Simulation summary

Within RPBE ΔSCF on r2SCAN+rVV10 geometries, a surface Co atom (bonded to 9 Co, and to C of the adsorbate; 0.1 Å above the adsorbate-free surface's top heavy atom; one of 6 alike) beside reacted InMe3 (split into CH3In (on Co) and 2 × CH3 (on Co)) on bare Co(0001) (coverage 1.19 per nm²) (remark: its lab check passed, but had no case like this; other products may be lower; about the mean of a spin-split line) is found to have a ΔE_B(Co 2p3/2) relative to the substrate line of -0.12 eV.

Within RPBE ΔSCF on r2SCAN+rVV10 geometries, a surface Co atom (bonded to 7 Si, and to N of the adsorbate; 0.6 Å below the adsorbate-free surface's top heavy atom) beside intact adsorbed N2O on bare CoSi₂(111) slab whose topmost trilayer is Si–Co–Si (coverage 0.91 × 10¹⁴ cm⁻²) (remark: its lab check passed, but had no case like this; at best metastable, as a reacted form is lower) is found to have a ΔE_B(Co 2p3/2) relative to the substrate line of 0.05 eV.